monoclinic HfO2 (P21/c), Nb on Hf's site next to a vacancy of O, charge -1, spin 1, on the O site with 4 Hf at a mean 2.20 Å, about C1 symmetry, nucleus: Nb with 6 O at 2.12 to 2.26 Å, part of the defect and with the most spin; PBEsol on HSE06 geometries (remark: transition-metal guests' couplings missed their lab check; the orbital term is left out, and may be large); axial part (A∥ − A$_{iso}$)/2 of the niobium-93 hyperfine tensor: 22.4 MHz